Compound; Space group; Case; Theory; Remark; Solution energy E_sol at solute saturation [eV]; Volume difference relative to the pure host [Å³ per solute atom]
Y3Cu4Ge4; Immm; dilute As solute; r2SCAN; it replaces Ge; 0.63; -0.6
tetragonal dimolybdenum nitride; -; isolated Se solute atom; r2SCAN; it replaces Mo; 2.59; 8.1
Sc5Ge4; Pnma; isolated As solute atom; r2SCAN; it replaces Ge; -0.02; 2.3
Ti3AlN; Pm-3m; isolated Au solute atom; r2SCAN; it replaces Al; -0.31; 0.1
delta-FeAl3Si2; Pbcn; isolated P solute atom; r2SCAN; it replaces Si; 1.14; -1.2
Co2Al9; P21/c; isolated Bi solute atom; r2SCAN; it replaces Al; 1.71; 12.4
TiS; P-6m2; dilute Al solute; r2SCAN; it replaces Ti; 1.72; 1.4
Ni2HfSb; P63/mmc; dilute Sn solute; r2SCAN; it replaces Sb; 0.15; 0.4